{"compound": "MgZnCl4", "space_group": "C2/m", "method": "PBE+D3", "remark": "doubtful", "directionally averaged hole effective mass (harmonic mean) [m₀]": 1.365}
{"compound": "Bi₂Te₂S", "space_group": "R3̄m, No. 166", "method": "r²SCAN+D4", "directionally averaged hole effective mass (harmonic mean) [m₀]": 0.086}
{"compound": "BaSrZrO4", "space_group": "Cmcm", "method": "PBEsol", "remark": "doubtful", "directionally averaged hole effective mass (harmonic mean) [m₀]": 1.826}
{"compound": "MoSeTe", "space_group": "R3m, No. 160", "method": "LDA", "directionally averaged hole effective mass (harmonic mean) [m₀]": 1.007}
{"compound": "ordered InSe₀.₅S₀.₅", "space_group": "P3m1, No. 156", "system": "2D sheet, 2L", "method": "PBE+D3(BJ)", "directionally averaged hole effective mass (harmonic mean) [m₀]": 2.599}
{"compound": "BiSbSeTe₂", "space_group": "R3m, No. 160", "method": "r²SCAN+D3(BJ)", "directionally averaged hole effective mass (harmonic mean) [m₀]": 0.144}
{"compound": "Mg₂Na₄Se₃S", "space_group": "Fmm2, No. 42", "method": "PBEsol", "remark": "doubtful", "directionally averaged hole effective mass (harmonic mean) [m₀]": 1.001}
{"compound": "ordered InBr₀.₇₅Cl₀.₂₅", "space_group": "Cm, No. 8", "method": "LDA", "directionally averaged hole effective mass (harmonic mean) [m₀]": 0.371}
{"compound": "Cs2LiGaH5F", "space_group": "Cm", "method": "LDA", "directionally averaged hole effective mass (harmonic mean) [m₀]": 0.747}
{"compound": "Sb4SeS3I4", "space_group": "Pm", "method": "PBE+D3", "remark": "doubtful", "directionally averaged hole effective mass (harmonic mean) [m₀]": 0.930}
{"compound": "ordered AlP₀.₅As₀.₅", "space_group": "Pmn2₁, No. 31", "method": "WC", "remark": "doubtful", "directionally averaged hole effective mass (harmonic mean) [m₀]": 0.442}
{"compound": "ordered GaP₀.₄As₀.₆", "space_group": "Imm2, No. 44", "method": "PBEsol+D3", "directionally averaged hole effective mass (harmonic mean) [m₀]": 0.139}